r²SCAN gives trigonal CrPdLaO₆ (space group P3̄1c) a site moments (Pd) of -0.03 μB, a site moments (Cr) of 1.03 μB and a site moments (O) of -0.03 μB.

r2SCAN+rVV10 predicts that rhombohedral AuY₈As₃Te₄ (space group R3̄m) has a site moments (Au) of 0.05 μB.

r2SCAN+rVV10 gives CsEuS$_3$Zn (space group Cmcm) a site moments (Eu) of 6.31 μB.

r2SCAN+U gives AcNiO$_6$Re (space group P312) a site moments (Ni) of 1.67 μB and a site moments (O) of 0.04 μB.